DFT results

When rhombohedral Co3IrSi4 in R3 is calculated with MACE-MPA-0 (machine-learned potential), the lowest ω_opt(Γ) (< 0 if imaginary) is 122.8 cm^-1.

When a 2D form of HfSSe (-1% biaxial strain in its plane) is calculated with PET-MAD-S 1.6 (machine-learned potential), the lowest ω_opt(Γ) (< 0 if imaginary) is 116.9 cm^-1.

When SnSiGe in Cm (+1.6% biaxial strain in the (100) plane, other dimensions held) is calculated with DFT-PBE, the lowest ω_opt(Γ) (< 0 if imaginary) is 61.73 cm^-1.

We ran PBE+D3(BJ) on hexagonal ordered W0.25Mo0.75Se2 in P-6m2 (+1.5% shear strain between [0001] and [11-20]) and found that its lowest ω_opt(Γ) (< 0 if imaginary) is 18.30 cm^-1, its average high-frequency dielectric constant is 14.02 and its orientationally averaged refractive index in the long-wavelength limit is 3.744.

We ran SevenNet-l3i5 (machine-learned potential) on tetragonal CaHfO2S in P4/mmm (at 3 GPa) and found that its lowest ω_opt(Γ) (< 0 if imaginary) is -212.7 cm^-1.

We ran PET-OMAD-S (machine-learned potential) on orthorhombic HfPd in Cmcm (on the lattice of HfAl) and found that its lowest ω_opt(Γ) (< 0 if imaginary) is 84.44 cm^-1.

When rhombohedral Al2B3Sb5 in R3m is calculated with PET-OMat-S (machine-learned potential), the lowest ω_opt(Γ) (< 0 if imaginary) is 36.49 cm^-1.

We ran DFT-PBE on PbGe2S3 in P-3m1 and found that its lowest ω_opt(Γ) (< 0 if imaginary) is -102.5 cm^-1.

When monoclinic In2Ga3AlSb6 in Cm is calculated with SevenNet-l3i5 (machine-learned potential), the lowest ω_opt(Γ) (< 0 if imaginary) is 30.51 cm^-1.

When Bi2CSe in Cm is calculated with SevenNet-l3i5 (machine-learned potential) (remark: doubtful: this method may have relaxed the cell to another structure than the given one), the lowest ω_opt(Γ) (< 0 if imaginary) is 56.93 cm^-1.

When rhombohedral ScGa2AlO6 in R3 is calculated with SevenNet-l3i5+D3(BJ) (machine-learned potential), the lowest ω_opt(Γ) (< 0 if imaginary) is 166.8 cm^-1.

When rutile stannic oxide in P42/mnm (+1.5% uniaxial strain along [100], other dimensions held) is calculated with SevenNet-l3i5 (machine-learned potential), the lowest ω_opt(Γ) (< 0 if imaginary) is 122.0 cm^-1.